Task: estimate the HSE06-D3(BJ)//r²SCAN+rVV10 with a CCSD(T) cluster correction result for the etch step (*Ge)2(*GeH)GeH + HF(g) + H2O(g) → (*Ge)2(*GeH)GeF + H2(g) + H2O(g) (HF replacing H, with H2O as the proton's relay) on Ge(100)-2×1 with the dangling bond of every dimer atom saturated by one H (1.28 nm² cell) (remark: r2SCAN+rVV10 missed its lab check on barriers).
Answer: activation barrier (from the adsorbed state) 1.91 eV, transition-state energy (relative to the separated reactants) 1.27 eV and reverse barrier (from the adsorbed products) 1.95 eV